Simulation summary

Within rev-vdW-DF2, Hf(NH)Br$_3$ on Hf/N-terminated HfN(100) is found to have a N–H bond distance in the adsorbate of 1.02 Å.